We ran r2SCAN on La3MnAlS7 (P63, #173) (at 300 kelvin) and found that its cubic-to-harmonic force ratio in percent at classical thermal displacements is 18, its four-phonon percentage of the total scattering rate of heat-carrying phonons is 5 and its percentage contribution of tunneling to thermal conductivity is 14. When TiSi2O6 (C2/c, #15) (at 300 kelvin) is calculated with r2SCAN, the cubic-to-harmonic force ratio in percent at classical thermal displacements is 13, the four-phonon percentage of the total scattering rate of heat-carrying phonons is 13 and the percentage contribution of tunneling to thermal conductivity is 4.